Calculated properties

Task: estimate the DFT-HSE06 result for oxygen vacancy (V_O) in amorphous indium aluminum oxide with In:Al = 2:1 (4-site average, 4 In around the O site, Fermi level at the CBM, chemical potential from ½O2) (remark: a learned potential made the glass; not checked against measurements).
Answer: charged-state formation energy (q = +2) 3.57 eV

Task: estimate the CCSD(T)//ωB97X-D3(BJ) result for gaseous AlCl2(OPh) (name: dichloro(phenoxo)aluminium) (remark: not checked against measurements).
Answer: vertical ionization energy 8.80 eV, adiabatic ionization energy 8.42 eV, electron affinity E(optimized neutral) − E(optimized anion) 1.27 eV and vertical detachment energy of the anion 2.74 eV